formula; space group; case; functional; remark; result
SnC; P63mc; +1.6% uniaxial strain along [11-20]; DFT-PBEsol; -; electron effective mass m* 0.09 m₀
Ba2Zn2PBiO; Cm; -; DFT-HSE06; -; computed band gap 0.80 eV
CaSc2Pt3; P4/mmm; -1.5% uniaxial strain along [001]; mBEEF; -; computed band gap 0.00 eV
FeCu7; Fm-3m; -; DFT-HSE06; not the ground state; mean atomic volume 12.2 Å3/atom
AgScInAl; Pmmm; +0.75% uniaxial strain along [010]; DFT-PBEsol; -; mean atomic volume 18.9 Å3/atom
CsHfI3; P63/mmc; -; DFT (LDA); -; ΔHf -1.41 eV atom⁻¹
In6NP3As2; Pm; -; MACE-MPA-0+D3(BJ) (machine-learned potential); -; "polycrystalline shear modulus in the Voigt-Reuss-Hill approximation 26.17 GPa; Hill-averaged Young's modulus 69.82 GPa; Voigt-Reuss-Hill Poisson ratio ν_VRH 0.334; empirical-model Hv 3.951 GPa; longitudinal wave speed cL in a polycrystal 4.438 km s⁻¹; polycrystalline shear wave velocity 2.215 km s⁻¹"
NiRe2O8; P-3; spins parallel; LDA+U; -; net spin moment 0.18 Bohr magnetons per atom
UNi4In; F-43m; -; MGGAC; -; net spin moment 0.26 Bohr magnetons per atom
Sn2GeSeTe2; P3m1; -; HLE17; -; computed minimum vertical band gap 0.945 eV
AlSiO3; P-31m; +1% biaxial strain in the (0001) plane; DFT-PBEsol; doubtful: two programs disagree under PBEsol; electron effective mass m* 1.02 m₀
Pb4Hg3S6Se; R3m; -; DFT-HSE06; -; computed minimum vertical band gap 1.198 eV